DFT results

Q: What does DFT-PBEsol give for the (10-10) surface plane of YNi4GaAl2 (space group R-3m, rhombohedral) (slab thickness = 4.6 Å)?
A: The theoretical Eg is 0.0 eV.

Q: What does GW (G0W0 from HSE06) give for Na2PdZnO4 (space group P2/m, monoclinic)?
A: The theoretical Eg is 2.7 eV.

Q: What does DFT (LDA) give for Ti2RhPtCu2Al2 (space group P-4m2, tetragonal)?
A: The theoretical Eg is 0.0 eV.

Task: estimate the HSEsol result for the (101) surface plane of Ti4Mo (space group I4/m, tetragonal) (slab thickness = 8.7 Å).
Answer: theoretical Eg 0.0 eV

Task: estimate the DFT (LDA) result for HfTiNi8 (space group P4/m, tetragonal).
Answer: theoretical Eg 0.0 eV

Q: What does DFT (LDA) give for Au2HgSiSSe3 (space group Cm, monoclinic)?
A: The theoretical Eg is 0.4 eV.

Task: estimate the optB86b-vdW result for SrSiV2O8 (space group P-3).
Answer: theoretical Eg 3.0 eV

Q: What does HSE06+D3 give for a sheet of TiS3 (space group Cmcm, orthorhombic) (1 ML)?
A: The theoretical Eg is 1.1 eV.
In the lab, bulk TiS3 (P21/m) shows a band gap of 1.3 eV.

Task: estimate the HSEsol result for HgZn4Te5 (space group I-4m2, tetragonal).
Answer: theoretical Eg 1.4 eV

Task: estimate the HSE06@PBE result for the (010) surface of GeSiO4 (space group Pc) (21.2 Å film).
Answer: theoretical Eg 4.9 eV

Q: What does DFT-r2SCAN give for Rh3Mg2Ga (space group P4/mmm, tetragonal)?
A: The theoretical Eg is 0.0 eV.

Q: What does DFT-HSE06 give for BaO3 (space group Aea2, orthorhombic)?
A: The theoretical Eg is 4.3 eV.

Q: What does TM give for Sr4Au2O (space group I4/mmm, tetragonal)?
A: The theoretical Eg is 0.0 eV.

Task: estimate the DFT-PBEsol result for K4Na2PSb (space group Amm2, orthorhombic).
Answer: theoretical Eg 0.3 eV

Task: estimate the DFT-HSE06 result for the (11-20) surface plane of ZrCuSn (space group P-6m2, hexagonal) (slab thickness = 4.4 Å).
Answer: theoretical Eg 0.0 eV

Task: estimate the HISS result for MgLa2Y (space group C2/m, monoclinic).
Answer: theoretical Eg 0.0 eV